Calculated properties

Compound; System; Theory; Length of the new Mo-Si bond in the product [Å]
2×1-reconstructed Si(100) with each dimer atom terminated by one H; reaction Si-H* + Mo(NtBu)2(NMe2)2 → Si-Mo(NtBu)2(NMe2)* + HNMe2 (ligand exchange on a hydrogen-ended surface), surface cell area 1.18 nm²; r2SCAN+rVV10; 2.62